Sb(0001) [R$\bar{3}$m] on an AuI(001) [P4$_2$/ncm] substrate by r2SCAN+rVV10 with HSE06 band edges (remark: this method failed a lab check: a barrier's change between two metals on one substrate) => Schottky barrier to the conduction band 0.97 eV, Schottky barrier to the valence band 1.13 eV
VIr$_3$/3C-SiC(110) interface by DFT-r2SCAN => interface energy per unit area 2.30 J/m^2
interfacial tin impurity on silicon lattice sites, TiSi(101) on Si(001), 0.84×10¹⁴ per cm² by DFT-r2SCAN (remark: an idealized interface; this method failed its lab check) => interfacial segregation energy (Si bulk reference) -0.25 eV, bulk-to-interface segregation energy ΔE$_{seg}$ (TiSi bulk reference) -1.50 eV, change in electron barrier height upon doping -0.02 eV
monolayer antimonene on Pt(110) by r2SCAN+rVV10 with HSE06 band edges (remark: the sheet didn't stay whole; this method failed a lab check: a barrier's change between two contacts, against spectra) => Schottky barrier to the conduction band 0.823 eV, Schottky barrier to the valence band 0.646 eV